## Ti4MoC5 (space group R-3m)
r2SCAN meta-GGA results
average volume per atom: 10.2 Å³ per atom